DFT results

We ran DD-PBE0 on HSE06 geometries on the V_O–V_O pair in A-La2O3 (charge +1, spin 1/2, on the O site with 6 La at a mean 2.73 Å and the O site with 4 La at a mean 2.39 Å, about Cs symmetry, nucleus: La with 6 O at 2.33 to 2.74 Å, 6.69 Å from the atom with the most spin) (remark: hardly checked against measurements for such a metal; the orbital term is left out, and may be large; the isotropic part lacks core polarization) and found that its isotropic HFCC for lanthanum-139 is 76.3 MHz and its lanthanum-139 axial hyperfine parameter b (with A∥ = a + 2b) is 14.3 MHz.